First-principles data

| Compound | System | Theory | Remark | Quadrupole coupling C_Q of ¹¹⁵In [MHz] | Field-gradient asymmetry η |
|---|---|---|---|---|---|
| amorphous InGaZnO4 (cooled at 270 K/ps) | In atom (with a share of the trapped electrons; neighbours O at 2.16, 2.20, 2.25 and 2.30 Å; nearest metal Zn at 2.64 Å; 5.22 Å from the defect) at interstitial H (charge -1; as a hydroxyl; nearest metals Ga at 2.5 Å, Ga at 2.6 Å, Zn at 2.6 Å, Ga at 2.8 Å and Zn at 2.9 Å) | LAK on r²SCAN geometries | such values missed their lab check, which had only other elements; a learned potential made the glass; it may ionize in a larger cell; metals trap two of the electrons, and in HSE06 such forms are almost never as stable as charge +1 | 175 | 0.63 |